When ordered Sc0.25Al0.75N (Amm2, No. 38) is calculated with HSE, the theoretical band gap is 4.13 eV.

We ran GW (G₀W₀@r²SCAN) on Cs2PdBi2 (Cmcm, No. 63) (start: r²SCAN) and found that its theoretical band gap is 1.26 eV.